According to r²SCAN, the (101) surface of BaFe2Si2 (space group I4/mmm) (3.8 Å film) has a density of electronic states g(E) within roughly 0.2 eV on either side of the Fermi level of 0.489 states/eV per atom and a maximum spin magnetic moment on a single atom of 2.385 μB.